DFT results

Task: estimate the r2SCAN meta-GGA result for indium tin bismuth antimonide (In2Sn2BiSb) (space group P-4m2).
Answer: mixing enthalpy with respect to F-43m InSnBi and F-43m InSnSb -1.483 meV per atom